First-principles data

compound & system & theory & remark & energy change from the stoichiometric interface (relative to F2 at 0 K, uncorrected) [eV per F added] \\
\hline
shorted FeCAP made of (001)-oriented Pca21 Hf$_{0.5}$Zr$_{0.5}$O$_2$ and W(110) electrodes & monodomain layer 8 cation planes thick, ordered cation sublattice, abrupt junctions, bcc W strained to be commensurate with the layer, P measured from cubic fluorite, F-rich upper interface (1/2 extra per outermost cation), polarized toward it & PBEsol on r²SCAN+rVV10 geometries & not checked against measurements; includes any change in the interface's reconstruction & -3.88 \\
a shorted capacitor of polar (Pca21) Hf0.5Zr0.5O2 (111) between Ru(0001) electrodes & 6 cation planes thick, ordered alloy, hcp Ru strained to fit the film, abrupt single-domain model, polarization counted from cubic fluorite, with 1/2 F added for each outermost cation at its top interface, polarized away from the top interface & PBEsol with a finer k-mesh on r²SCAN+rVV10 geometries & not checked against measurements; includes any change in the interface's reconstruction & -3.06 \\